Calculated properties

r2SCAN+rVV10 gives CaLa5Te8 (space group I-4) a product of resistivity and electron mean free path along the least favourable axis of 52.8 ×10⁻¹⁶ Ω m².
DFT (r2SCAN) gives Sc6RhSe2 (space group P-62m) an absorptive part of the interband relative permittivity at 3 eV of 11 and an absorptive part of the interband relative permittivity at 5 eV of 7.3.
DFT (r2SCAN) gives Pd7HfSb2 (space group I4/mmm, #139) a hafnium electric field gradient (Vzz) of -2.82 ×10²¹ V/m², an EFG asymmetry parameter η at the Hf site of 0.00, an absolute value of the nuclear quadrupole coupling constant of hafnium of 230 MHz, a highest NQR transition frequency for Hf of 49.3 MHz, an antimony electric field gradient (Vzz) of -6.05 ×10²¹ V/m² and an EFG asymmetry parameter η at the Sb site of 0.00.
DFT (r2SCAN) gives Zn5Ru (space group Cmmm, #65) a product of resistivity and electron mean free path along the least favourable axis of 18.0 ×10⁻¹⁶ Ω m².
DFT (r2SCAN) predicts that Nd3Au6Sn5 (space group Pmmn) has a ⟨V_Bader⟩(Nd) of 21.0 Å3, a ⟨V_Bader⟩(Au) of 24.6 Å3 and a ⟨V_Bader⟩(Sn) of 22.4 Å3.
DFT (r2SCAN) predicts that Sr(HF2)2 (space group Fddd) has a calculated bandgap energy of 8.32 eV.
r2SCAN+rVV10 predicts that RbTl3Ce2S6 (space group C2/m) has an electron effective mass for density of states calculations of 24 m_0, a conduction band effective density of states Nc at 300 K of 3e+21 cm⁻³, an energy offset of the second conduction band from the first of 0.00 eV, an effective hole mass of 3.2 m_0, a hole DOS mass mdh of 4.0 m_0 and a valence band effective density of states Nv at 300 K of 2e+20 cm⁻³.
r2SCAN+rVV10 predicts that beta-magnesium chloride has a linear pressure coefficient of Eg of -2.9 meV/GPa, a calculated band-gap deformation potential dE_g/d ln V of 0.06 eV, a calculated dE_g^dir/d ln V of 0.06 eV and a bulk modulus B of 19.4 GPa.
r2SCAN+U+rVV10 predicts that TiInCs2Cl6 (space group Immm, #71) has an electron effective mass for density of states calculations of 7.4 m_0, a conduction band effective density of states Nc at 300 K of 5.1e+20 cm⁻³, a CB1–CB2 separation within the CBM spin channel of 0.04 eV, an effective hole mass of 1.7 m_0, a hole DOS mass mdh of 2.1 m_0 and a valence band effective density of states Nv at 300 K of 7.8e+19 cm⁻³.
DFT (r2SCAN) gives Fe5CoPt2 (space group I4/mmm) an unscreened free-electron (Drude) plasma energy of 6.10 eV, a smallest principal value of unscreened ħω_p of 5.99 eV, a plasmonic FOM (−Re ε/Im ε) at 633 nm of 0.26, a solar absorptance αs (opaque) of 35 %, a visible light transmittance of a 10 nm film of 24 % and a width of the photon-energy range with hyperbolic dispersion of 0.00 eV.
r2SCAN with spin–orbit coupling predicts that C7H12O10PbS (space group P-1, #2) has a spin splitting of the valence band of 0.00 meV, a valence-band spin-splitting coefficient α of 0.00 eV Å, a SOC-induced conduction-band spin splitting of 0.00 meV and a coefficient α of the linear-in-k spin splitting in the conduction band of 0.00 eV Å.
DFT (r2SCAN) gives CuO2F (space group Pmn21, #31) a ΔE to next VB (same spin) of 0.15 eV.
hybrid DFT (HSE06) predicts that PdCoCl4 (space group C2/c, #15) has a calculated lowest direct bandgap of 2.83 eV.
DFT (r2SCAN) gives MgSr2SbO6 (space group R-3, #148) a distance between the nearest antimony and oxygen atoms of 1.97 Å, a distance between the nearest magnesium and oxygen atoms of 2.05 Å and a distance between the nearest strontium and oxygen atoms of 2.65 Å.
DFT (r2SCAN) predicts that InPtPd2 (space group Pmmn, #59) has a 5p-projected electron count per In site in the occupied bands of 2.0 and a band center ε_5p − EF of occupied In states of -3.86 eV.
r2SCAN+U gives Zn2EuSi2 (space group I4/mmm, #139) a site-averaged Eu spin moment (incl. induced contributions) of 7 Bohr magnetons.